Calculated properties

According to r2SCAN+rVV10, the reaction C7H5O2* + H* → PhCOOH at a full inhibitor layer of benzoic acid (bound by PhCOOH + OH* → C7H5O2* + H2O; 3.4 per nm²) on a-SiO2 with an OH site density of 4.1 sites/nm² (A = 1.45 nm² per cell) (remark: this method missed its lab check on layers' densities and losses; one patch of a glass that a learned potential made; the slab has a lower form) has a reaction energy (to the adsorbed products) of 0.89 eV, a reaction energy (to the separated products) of 1.82 eV and a desorption energy of the gaseous product of 0.93 eV.
According to transition-state theory on HSE06-D3(BJ)//r2SCAN+rVV10, the reaction [C6H6N]H* + Hf(NMe2)4 → [C6H6N]Hf(NMe2)3* + HNMe2 (Hf(NMe2)4 = tetrakis(dimethylamido)hafnium) at a full inhibitor layer of aniline (bound by aniline → aniline*; 0.9 per nm²) on amorphous Al2O3 with a surface F density of 7.2 nm⁻² (1.11 nm² surface unit cell, gas-phase pressure of 10 Pa) (remark: not checked against measurements; an unconfirmed saddle; one patch of a glass that a learned potential made; the slab has a lower form; with estimated vibrations) has a Arrhenius activation energy of the reaction from the adsorbed state (250 °C) of 0.54 eV, a log10 of the rate constant of the reaction from the adsorbed state in s⁻¹ (250 °C) of 7.9, a log10 of the reverse rate constant in s⁻¹ (250 °C) of 7.8 and a log10 of the reaction probability per collision (250 °C) of -0.1.
According to HSE06-D3(BJ)//r2SCAN+rVV10, the reaction Ru(C6H6)(chd·H)* + H2 → Ru(chd·H)(H2)* + C6H6 (with the co-reactant's H-H bond parted) on Ru(C6H6)(chd)-exposed amorphous HfO2 (6.7 OH·nm⁻²) carrying O-Ru(C6H6)(chd·H)* from reaction with O-H* (A = 1.19 nm² per cell) (remark: not checked against measurements; a structure isn't fully relaxed; one patch of a glass that a learned potential made) has a reaction energy (from the separated reactants to the adsorbed products) of -0.71 eV, a reaction energy (from the separated reactants to the separated products) of 0.27 eV and a desorption energy of the gaseous product of 0.98 eV.
At the transition-state theory on optB88-vdW//r2SCAN+rVV10 level, the reaction [C4H9S]* + SiH2(NEt2)2 → NEt2* + [C4H9S]SiH2(NEt2) (SiH2(NEt2)2 = bis(diethylamino)silane) at a full inhibitor layer of butanethiol (bound by BuSH → C4H9S* + ½ H2; 5.7 per nm²) on bare Ru(0001) (1.57 nm² cell, gas at 10 Pa) (remark: not checked against measurements; from a constrained structure, not a true saddle; the final products' energy is unknown; with estimated vibrations) shows a log10 of the net rate per site in s⁻¹, ignoring competing reactions (150 °C) of -83.4, a log10 of the net rate per site in s⁻¹, ignoring competing reactions (250 °C) of -68.1 and a log10 of the net rate per site in s⁻¹, ignoring competing reactions (350 °C) of -57.7.
According to optB88-vdW//r2SCAN+rVV10, RuO4 adsorbed on a full inhibitor layer of octylphosphonic acid (bound by OctPO3H2 → PC8H18O3* + ½ H2; 5.4 per nm²) on clean (111) surface of copper (A = 1.48 nm² per cell) (remark: not checked against measurements) has a molecular adsorption energy (negative if bound) of -0.44 eV.
According to transition-state theory on rev-vdW-DF2//r2SCAN+rVV10, tetrakis(tert-butoxo)hafnium adsorbed on a full inhibitor layer of butanethiol (bound by BuSH → C4H9S* + ½ H2; 6.1 per nm²), less one molecule per cell, on clean (110) surface of tungsten (1.48 nm² surface unit cell, gas-phase pressure of 10 Pa) (remark: not checked against measurements; the reference layer relaxed to a lower form; with estimated vibrations) has a log10 of the equilibrium fractional coverage by the intact molecule, ignoring reactions (250 °C) of -9.5.
According to r2SCAN+rVV10, TiBr4 adsorbed on pristine TiN(100) (A = 1.16 nm² per cell) (remark: not checked against measurements) has a molecular adsorption energy (negative if bound) of -4.35 eV.
At the r2SCAN+rVV10 level, Mo(CO)6 adsorbed on a full inhibitor layer of acetic acid (bound by AcOH → C2H3O* + O* + ½ H2; 3.9 per nm²) on bare Mo(110) (1.54 nm² cell) (remark: not checked against measurements) shows a molecular adsorption energy (negative if bound) of -0.58 eV.
According to transition-state theory on optB88-vdW//r2SCAN+rVV10, tetrakis(dimethylamido)hafnium adsorbed on a full inhibitor layer of aniline (bound by aniline + OH* → C6H6N* + H2O; 4.9 per nm²) on hydroxylated wurtzite ZnO(0001), with 5.6 bridging OH per nm² (1.44 nm² cell) (remark: not checked against measurements; the polar slab has an unscreened field; with estimated vibrations) has a log10 of the rate constant of molecular desorption in s⁻¹ (150 °C) of 10.0, a log10 of the rate constant of molecular desorption in s⁻¹ (250 °C) of 11.8 and a log10 of the rate constant of molecular desorption in s⁻¹ (350 °C) of 12.9.
At the transition-state theory on optB88-vdW//r2SCAN+rVV10 level, the reaction C5H14NSi* → CH2* + C4H12NSi* at a full inhibitor layer of (dimethylamino)trimethylsilane (bound by SiMe3(NMe2) → SiC5H14N* + ½ H2; 2.0 per nm²) on bare Rh(111) (0.99 nm² cell) (remark: r2SCAN+rVV10 missed its lab check on layers' densities and losses; its electronic state is in doubt; r2SCAN+rVV10's magnetism here may be an artefact; the products may lie far above their lowest places; with estimated vibrations) shows a log10 of the reverse rate constant in s⁻¹ (250 °C) of 7.8.